Calculated properties

triclinic C₄CoHgN₄SSe₃ (P1) by MACE-MPA-0 (machine-learned potential) → cell volume per atom 23 Å³ per atom
cubic CuMgPbPt (F4̄3m) by GGA-PBEsol → cell volume per atom 17 Å³ per atom